Simulation summary

At the PBEsol ΔSCF on r2SCAN+rVV10 geometries level, a surface Ni atom (bonded to 6 Al and 4 Ni, and to C of the adsorbate; 0.1 Å below the adsorbate-free surface's top heavy atom; one of 2 alike) beside reacted GaMe3 (split into C2H6Ga (on Ni) and CH3 (on Al and Ni)) on bare NiAl(110) (coverage 1.08 per nm²) (remark: its lab check passed, but had no case like this; other products may be lower) shows a core-level Ni 2p3/2 binding energy (from the Fermi level, calibrated to one measured line) of 852.60 eV and a core-level Ni 2p3/2 binding-energy shift (relative to the substrate's own line) of -0.27 eV.
At the RPBE ΔSCF on r2SCAN+rVV10 geometries level, a surface Ni atom (bonded to 4 Si, and to 2 Si of the adsorbate; 0.2 Å above the adsorbate-free surface's top heavy atom) beside reacted Si2H6 (split into H4Si2 (on Ni) and 2 × H (on Si)) on bare NiSi(010), in the setting Pnma, whose b is the shortest axis (coverage 0.89 per nm²) (remark: its lab check passed, but had no case like this; the thin slab distorts; the surface is metastable, as it has a lower form; its calibration, in a metal, may not carry over; other products may be lower) shows a core-level Ni 2p3/2 binding energy (from the Fermi level, calibrated to one measured line) of 853.58 eV.